Computed values

ωB97X-D3(BJ) predicts that gaseous ZrOCl⁻ (singlet, anion of: chlorooxozirconium) has an interatomic distance d(Zr-O) of 1.751 angstrom, an interatomic distance d(Zr-Cl) of 2.440 angstrom and a θ_Cl-Zr-O of 113 degrees.

B3LYP-D4/C-PCM predicts that the third transition state in the aqueous cleavage of the Zr-O bond of ZrF3-OZr(OH)3 (a cluster model of ZrO2) by H2O2 (keeping its O-O bond) (3 further explicit waters, etchant at 1 mol/L, a path on which the metal first binds the new group; at this point: Zr-O forms and H transfer) has an interatomic distance r(Zr-O) for the bond to the departing group of 2.162 angstrom, a magnitude of the imaginary vibrational frequency of 566 cm^-1, a length of the forming Zr–O bond of 2.166 angstrom and a bond angle between the attacking and departing groups of 89 degrees.

B3LYP-D4/C-PCM predicts that the fourth transition state in the aqueous cleavage of the Zr-O bond of ZrF3-OZr(OH)3 (a cluster model of ZrO2) by H2O2 (keeping its O-O bond) (3 further explicit waters, etchant at 1 mol/L, a path on which the metal first binds the new group; at this point: 2 H transfers) has an interatomic distance r(Zr-O) for the bond to the departing group of 2.277 angstrom and a magnitude of the imaginary vibrational frequency of 497 cm^-1.

B3LYP-D4/C-PCM predicts that the second activated complex formed as HF splits the zirconium–oxygen bond of ZrF₃-OZr(OH)₃ (a cluster mimicking ZrO₂) in aqueous solution (3 further explicit waters, etchant at 1 mol/L, a path on which the metal first binds the new group; at this point: Zr-O breaks) has an interatomic distance r(Zr-O) for the bond to the departing group of 3.216 angstrom and a magnitude of the imaginary vibrational frequency of 102 cm^-1.

PBE0-D3(BJ) predicts that gaseous Zr(OMe)3(OiPr) has a Zr-O bond length (central atom to ligand) of 1.925 angstrom, an intrinsic atomic orbital partial charge on the central zirconium of 1.60 e and a q_Bader(Zr), central atom of 2.65 e.

ωB97X-D3(BJ) gives the gas-phase reaction Zr(N(CH3)2)4 + SiH3OH → Zr(N(CH3)2)3(OSiH3) + HN(CH3)2 (second reactant: a molecular model of a lone silanol, in its smallest model; surface modeled: silica) a Zr-O distance (new bond, first product) of 1.99 angstrom, a Zr-O Mayer BO (bond formed, product 1) of 0.76, a Hirshfeld partial charge on the Zr atom of the first product of 0.72 e, a length of the new hydrogen–nitrogen bond in the second reaction product of 1.01 angstrom and a Mayer's bond order for the new hydrogen-nitrogen bond in the second-listed product of 0.98.

B3LYP-D4/C-PCM gives the third transition state in the aqueous cleavage of the Zr-O bond of Zr(OH)3-OZr(OH)3 (a cluster model of ZrO2) by HF2⁻ with NH4⁺ (3 further explicit waters, etchant at 1 mol/L, its parts already together, a path on which the metal first binds the new group; at this point: Zr-F forms) an interatomic distance r(Zr-O) for the bond to the departing group of 2.150 angstrom, a magnitude of the imaginary vibrational frequency of 100 cm^-1, a length of the forming Zr–F bond of 3.075 angstrom and a bond angle between the attacking and departing groups of 74 degrees.

B3LYP-D4/C-PCM predicts that Int2 (ZrF₃-OZr(OH)₃ + H₃PO₄, Zr–O cleavage, ZrO₂ cluster model, aq.) (3 further explicit waters, etchant at 1 mol/L, a path on which the metal first binds the new group; at this point: with the bond whole and a new group other than water on the metal) has an interatomic distance r(Zr-O) for the bond to the departing group of 2.244 angstrom.